First-principles data

Compound & Method & Remark & Thermochemical threshold Eth(0 K) [eV] \\
\hline
dissociative electron attachment to gas-phase Si(SiH₃)F yielding F⁻ and Si(SiH₃) & r2SCAN-D4//ωB97X-D3(BJ) & not checked against measurements & 2.58 \\
gas-phase dissociative ionization e⁻ + MoCl3(PMe3)2 → MoCl2(PMe3)2 + Cl⁺ + 2 e⁻ & B2GP-PLYP-D3(BJ)//ωB97X-D3(BJ) & not checked against measurements; a ground state's spin is unsure & 16.59 \\
gas-phase dissociative electron attachment e⁻ + InF3(SMe2) → InF3⁻ + Me2S & PBE0-D3(BJ)//ωB97X-D3(BJ) & not checked against measurements & -1.17 \\
the gas-phase dissociative ionization e⁻ + TeBr3 → TeBr2 + Br⁺ + 2 e⁻ & ωB97M-V//ωB97X-D3(BJ) & not checked against measurements & 12.66 \\
Cl-loss channel forming SiHCl₂⁻ in DEA to gaseous SiHCl₃ & ωB97M-V//ωB97X-D3(BJ) & not checked against measurements & 2.36 \\
gas-phase dissociative ionization e⁻ + GeMe2I → GeMe2 + I⁺ + 2 e⁻ & ωB97M-V//ωB97X-D3(BJ) & not checked against measurements; a structure keeps a stray imaginary mode & 12.11 \\
dissociative electron attachment to gas-phase SiHCl₂Br yielding H⁻ and SiCl₂Br & ωB97M-V//ωB97X-D3(BJ) & not checked against measurements & 3.10 \\
reaction AlH₂(NH₂)(g) + e⁻ → AlH₂⁺(g) + NH₂⁻(g) + e⁻ & r2SCAN-D4//ωB97X-D3(BJ) & not checked against measurements & 11.17 \\
dissociative electron attachment to gas-phase CuCl(C₂H₄) yielding Cl⁻ and Cu(C₂H₄) & CCSD(T)//ωB97X-D3(BJ) & not checked against measurements & 1.75 \\
gas-phase dissociative ionization e⁻ + InMe(vinyl) → In(vinyl) + CH3⁺ + 2 e⁻ & ωB97M-V//ωB97X-D3(BJ) & not checked against measurements & 10.83 \\
the gas-phase dissociative ionization e⁻ + SnBrI → SnBr⁺ + I + 2 e⁻ & B2GP-PLYP-D3(BJ)//ωB97X-D3(BJ) & not checked against measurements & 9.79 \\
H-loss channel forming CHI⁻ in DEA to gaseous CH₂I & r2SCAN-D4//ωB97X-D3(BJ) & not checked against measurements & 2.69 \\